DFT results

| Formula | Symmetry | System | Functional | Remark | Substitution energy [eV] |
|---|---|---|---|---|---|
| CdHg5Te6 | P1 | gold substitutional on mercury (site 3 of 5), 1/10 substitution | MACE-MPA-0 (machine-learned potential) | - | 0.2 |
| In2Al5As7 | R3m | mercury substitutional on indium (site 1 of 2), 1/6 substitution | r2SCAN | - | 1.5 |
| hexagonal pentatitanium trisilicide | - | antimony substitutional on silicon, 1/18 substitution | PET-MAD-S 1.6 (machine-learned potential) | - | 0.9 |
| Na2ZrSe3 | C2/m | magnesium substitutional on sodium (site 1 of 3), 1/12 substitution | r2SCAN | - | 0.8 |
| B20 CoSi | P213 | Nb substituting for Si, 1 in 16 | PBEsol | - | 1.8 |
| K2NaInAs2 | C2/c | P substituting for As, 1 in 8 | MACE-MPA-0 (machine-learned potential) | - | 0.2 |
| Mo2P3 | P-6m2 | arsenic substitutional on phosphorus (6-fold site), 1/21 substitution | MACE-MPA-0 (machine-learned potential) | - | 0.8 |
| K2CoS2 | Ibam | strontium substitutional on potassium, 1/12 substitution | PET-OMat-S+D3(BJ) (machine-learned potential) | not the ground state | -1.4 |
| Ba5Ag3 | P63/mcm | lanthanum substitutional on barium (14-fold site), 1/20 substitution | r2SCAN | - | 0.2 |
| Au7Ag6 | R-3m | cadmium substitutional on silver (16-fold site), 1/24 substitution | PET-MAD-S 1.6 (machine-learned potential) | - | -0.5 |
| SrMg6Sn2 | P4/mmm | antimony substitutional on tin, 1/8 substitution | r2SCAN | - | -0.4 |
| Hf4PdGa | P4/mcc | nickel substitutional on palladium, 1/4 substitution | MACE-MPA-0 (machine-learned potential) | - | 0.4 |
| Sb4O5Cl2 | P21/c | bromine substitutional on chlorine, 1/8 substitution | PBEsol | - | 0.2 |
| MoSn2 | I4/mcm | cadmium substitutional on tin, 1/16 substitution | AM05 | doubtful: it includes the strain energy of another functional's geometry | 1.1 |
| Ta6AlGe | Pm-3 | indium substitutional on germanium, 1/4 substitution | HSE06 | - | 1.0 |
| HfSnS2Te2 | P3m1 | arsenic substitutional on tellurium (site 4 of 4), 1/12 substitution | SCAN+rVV10 | doubtful: it includes the strain energy of another functional's geometry | 0.7 |